cubic In2O3, C_O-Vac_O associate, charge +1, spin 1/2, about C1 symmetry, nucleus: In with 4 O at 2.06 to 2.30 Å and 1 C at 2.12 Å, 2.12 Å from the atom with the most spin by HSE06 hybrid DFT (remark: this charge is never the stable one) => NQCC of ¹¹⁵In -338 MHz, ηQ 0.14, site spin magnetisation (Voronoi-cell integration) -0.005 electrons, net s-electron spin within the atom's projector augmented-wave sphere -0.010 electrons, Np↑ − Np↓ in the atom's PAW sphere -0.004 electrons, d-orbital spin population in the atom's PAW sphere 0.005 electrons
InGaZnO4 [P2/m], vacancy of Zn next to interstitial H, Ga and Zn ordered in rows, charge 0, spin 1/2, about C1 symmetry, nucleus: In with 6 O at 2.14 to 2.24 Å, 3.08 Å from the atom with the most spin by DD-PBE0 on HSE06 geometries (remark: this charge is never the stable one) => NQCC of ¹¹⁵In 184 MHz, site spin magnetisation (Voronoi-cell integration) -0.002 electrons